Calculated properties

formula	space group	case	experiment	functional	remark	electron work function [eV]
TaNb2W2Mo	-	(100)-oriented film, about 10 Å thick (on the ordered crystal's own axes)	-	BLYP	-	2.92
MnCu3Al4	P4/mmm	(110) surface, 6.2 Å film	-	HISS	-	4.48
Zr4SnC2Se	P-6m2	(11-20) surface, 6.8 Å film	-	GGA-PBEsol	-	3.38
ScZrInGa	P4mm	(110) surface, 4.3 Å film	-	TASK	-	3.24
(11-20) CrN surface	P63/mmc	6.6 Å film	-	DFT-LDA	doubtful	4.58
(001) YNi2Zn surface	Pmma	13.0 Å film	-	r2SCAN meta-GGA	-	3.51
(101) Ba4CuZn surface	P4/mmm	11.5 Å film	-	r2SCAN+rVV10+SOC	-	2.52
(100) MoRh2Cu surface	I4/mmm	7.7 Å film	-	r2SCAN meta-GGA	-	4.81
Ti4Nb3Pt2	-	(10-10)-oriented film, about 8 Å thick (on the ordered crystal's own axes), with Ni for the outermost Pt	-	r2SCAN meta-GGA	-	3.79
(110) Pd3CuGa2 surface	P4/mmm	6.6 Å film	-	r2SCAN meta-GGA	-	4.82
(001) Ta3WRu2 surface	Imma	20.1 Å film	-	r2SCAN+D3(BJ)-ATM	-	4.78
(110) MgAg2Cu surface	Fm-3m	4.4 Å film	-	HSE06 hybrid DFT	doubtful: the k-mesh, or the interpolation on it, may be too coarse	4.07
HfZrTa2Si2	-	(100) film, about 8 Å thick, with Mo for the outermost Ta	-	GGA-PBEsol	-	4.29
Mo2S3Te	-	rhenium substituting for molybdenum (Re_Mo) (next to 4 S and 2 Te) in a sheet, 1 in 12	-	r2SCAN meta-GGA	doubtful	4.71
CaZn2Al2	I4/mmm	(100) surface, 8.2 Å film	-	DFT-LDA	-	4.09
(010) Pd5Se surface	C2/m	8.7 Å film	-	HSE06 hybrid DFT	-	5.03
(100) RuO2 surface	C2/m	13.8 Å film	RuO2 (P42/mnm): work function = 4.9 eV	GGA-PBEsol	-	5.65
CaBi	-	(10-10)-oriented film, about 13 Å thick, with Mg for the outermost Ca	-	SG4	-	4.34
(110) MgAg2TeSe4 surface	Imma	13.9 Å film	-	HSE06 hybrid DFT	-	5.06
Sc4O5	I4/m	(001) surface, 6.5 Å film	-	HSE06 hybrid DFT	-	1.56
(100) HfVGa surface	P4/nmm	7.4 Å film	-	GGA-PBEsol	-	3.97
Y2SiSe	R-3m	(10-10) surface, 7.0 Å film	-	r2SCAN+D3(BJ)	-	3.81
(100) SrCaNb2O6 surface	I-42m	5.6 Å film	-	GGA-PBEsol	-	2.89
(11-20) SrPdNiZn surface	R3m	8.5 Å film	-	DFT-LDA	-	3.23